According to LC-ωPBE-D3(BJ)/SMD//B3LYP-D4 with no outer waters, the reaction [Cu(H2O)4]⁺ + C4H5NO4²⁻ ⇌ [Cu(C4H5NO4)(H2O)]⁻ + 3 H2O in aqueous solution (ligand, in any protonation state: L-aspartate) (remark: the same calculation in ωB97M-V/SMD missed its lab check; the method's mean absolute error on like measurements is 8.8 log units) has a lg K for complex formation at 25 °C of 15.0.

According to HSE06 ΔSCF, a Ga atom (bonded to 6 O at 1.91 to 2.18 Å; 2.2 Å into the β-Ga2O3 from the interface) in a stack of Al2O3 (amorphous) on Ga2O3(-201) (β phase) (remark: atoms' shifts narrowly missed their lab check; one small model of the interface; the glass has partly ordered) has a Ga 2p CLS vs. the average BE in the β-Ga2O3 interior of -0.03 eV.

At the ωB97M(2)//PBE0-D3(BJ) level, the gas-phase reaction GeMe3(NHMe) → GeMe3 + NHMe (remark: not checked against measurements) shows a bond dissociation enthalpy (BDE) at 298 K of 348.6 kJ mol⁻¹.

At the transition-state theory on ωB97M-V//r2SCAN+rVV10 level, tricarbonyl(trimethylenemethane)ruthenium adsorbed on a full inhibitor layer of butanoic acid (bound by nPrCOOH + OH* → C4H7O2* + H2O; 3.4 per nm²) on OH-terminated amorphous SiO2 (4.1 OH nm⁻²) (1.45 nm² surface unit cell) (remark: not checked against measurements; one patch of a glass that a learned potential made; the slab has a lower form; with estimated vibrations) shows an Arrhenius activation energy Ea,des for desorption of the intact molecule, T = 250 °C of 0.64 eV, a log10(k_des/s⁻¹) for molecular desorption at 150 °C of 9.9, a log10(k_des/s⁻¹) for molecular desorption at 250 °C of 11.4 and a log10(k_des/s⁻¹) for molecular desorption at 350 °C of 12.4.

According to LAK on r2SCAN geometries, a Zn atom (neighbours O at 1.93, 1.97, 2.07 and 2.07 Å; nearest metal Ga at 2.87 Å; 1.84 Å from the defect) at an O vacancy (charge +1; the missing O was bonded to 2 Ga and 1 Zn; nearest metals Zn at 1.8 Å, Ga at 1.9 Å, Ga at 2.3 Å, Zn at 2.8 Å and Ga at 3.4 Å) in amorphous oxide of Ga and Zn in the atomic ratio 1:2 (remark: not checked against measurements; a learned potential made the glass; it may ionize in a larger cell; the isotropic part lacks core polarization; this form is never the stable one in HSE06) has an A_iso(⁶⁷Zn) of 29.9 MHz, a ⁶⁷Zn HFC tensor principal value of least magnitude of 26.7 MHz, an intermediate-magnitude ⁶⁷Zn A-tensor principal component of 29.1 MHz and a principal value of A(⁶⁷Zn) with the largest magnitude of 34.0 MHz.

According to r2SCAN-D4//PBE0-D3(BJ), the gas-phase reaction TiEt(NMe2)3 → TiH(NMe2)3 + C2H4 (remark: not checked against measurements) has a HTS − H_reactants at 298 K, single step of 152.3 kJ mol⁻¹.

At the RPBE//rev-vdW-DF2 level, splitting of CH2CH* into CH2* + CH* on the mixed aluminum/scandium-terminated Al3Sc(111) surface (remark: not checked against measurements) shows an energy of reaction with all species adsorbed separately of -0.21 eV.

According to LDA, the tetragonal polymorph of ZrO2 (P42/nmc) with 6.25% of its cation sites taken by Y and 6.25% by Ta (εxx = εyy = -2% referred to the polar phase's (001) plane, this phase's own lowest-energy orientation, one SQS realization, Zr28Y2Ta2O64) (remark: not checked against measurements) has a computed band gap (counting any defect levels) of 3.77 eV.

According to transition-state theory on r2SCAN+rVV10, the reaction Si-CH3 + CH3OH → Si-OCH3 + CH4 of one molecule with one Si-CH3 bond in a-SiCN:H (39 at.% H, Si36N22C28H54) (scission of a representative 1.87 Å bond, with 1 N and 3 C around the attacked silicon and 3 H and 1 Si around the leaving carbon, whose other bonds lie 111°, 111° and 112° from it) (remark: not checked against measurements; the glass is a bond-switching model; no tunnelling or back reaction) has a pre-exponential factor including the ZPE term at 900 °C (log10 of the value in s⁻¹) of 13.3.

At the r2SCAN+rVV10 level, polar orthorhombic (Pca21) Hf0.5Zr0.5O2 with Ce on 6.25% of the cation sites ((001) film at -3% biaxial strain, one quasi-random Hf15Zr15Ce2O64 cell, uniform polarization reversal with oxygen crossing the cation planes, through Pbcm) shows a transition-state cell volume normalised by the number of cation sites of 32.59 Å3 and a computed band gap (at the transition state) of 2.35 eV.

According to RPBE, BaAg5 (P6/mmm) (remark: not checked against measurements) has an aa component of the squared intraband plasma frequency, (ħω_p,aa)² of 15.4 eV² and a ħ²ω_p² (Drude, E ∥ c) of 47.8 eV².

According to HSE06 ΔSCF on r2SCAN+rVV10 geometries, an O atom (in C5H13O2Si; bonded to C and Si; one of 2 alike) of the adsorbed product of the step N-H* + Si(nPr)(OMe)3 → N-Si(nPr)(OMe)2* + MeOH on Si3N4(0001) (β phase, NH2: 6.0 nm⁻², NH: 6.0 nm⁻²) (adsorbate coverage of 0.67 per nm²) (remark: not checked against measurements; the product may have lower forms) has a core-level O 1s binding-energy shift (relative to O bonded to C and Si in gaseous Si(nPr)(OMe)3) of -1.48 eV.